DFT results

As replacing Ga near the interface between a HfO2 overlayer and GaAs(110), 4.9 Å into the GaAs from interface 2, the lower (110) face of GaAs against HfO2, at a site bonded to 4 As / HSE06 (remark: one site in one model; this method missed its lab check) / vertical trap level above EV of GaAs, charge state +2 → +1: 0.50 eV / Franck-Condon shift in the final state of the +2 → +1 charge transition: 0.23 eV / vertical trap level above EV of GaAs, charge state +1 → +2: 0.04 eV / Franck-Condon shift in the final state of the +1 → +2 charge transition: 0.22 eV / ΔQ = (Σ mi ΔR_i²)^½ between charge states +2 and +1: 2.8 amu^½ Å
As vacancy near the pseudomorphic Al0.25Ga0.75As/GaAs(001) interface, 2.1 Å into the Al0.25Ga0.75As from interface 1, at a site bonded to 1 Al + 3 Ga / HSE06 (remark: one site in one model; a metastable level; this method missed its lab check) / vertical trap level above EV of GaAs, charge state +1 → 0: 1.13 eV / Franck-Condon shift in the final state of the +1 → 0 charge transition: 0.45 eV / vertical trap level above EV of GaAs, charge state 0 → +1: 0.25 eV / Franck-Condon shift in the final state of the 0 → +1 charge transition: 0.43 eV / ΔQ = (Σ mi ΔR_i²)^½ between charge states +1 and 0: 8.1 amu^½ Å